First-principles data

When spinel CuIr₂S₄ (-3% (001) biaxial strain) is calculated with GGA-PBE (remark: doubtful), the N(E) within ~0.4 eV of E_F is 0.490 states/eV per atom.
When BFeNi (space group No. 38) is calculated with GGA-PBE, the N(E) within ~0.4 eV of E_F is 0.820 states/eV per atom, the spin polarization ratio near the Fermi energy is -31.07 % and the maximum site-projected spin moment is 1.896 Bohr magnetons.